DFT results

- clean (0001) surface of cobalt, surface Co atom (bonded to 9 Co, and to 2 F of the adsorbate; 0.1 Å above the adsorbate-free surface's top heavy atom) beside reacted F2 (split into 2 × F (on Co)), adsorbed at a surface density of 1.19 × 10¹⁴ per cm²: PBEsol ΔSCF on r²SCAN+rVV10 geometries (remark: its lab check passed, but had no case like this; its calibration, in a metal, may not carry over; other products may be lower; about the mean of a spin-split line) Co 2p3/2 binding energy (referenced to the Fermi level, calibrated to one measured line) 778.14 eV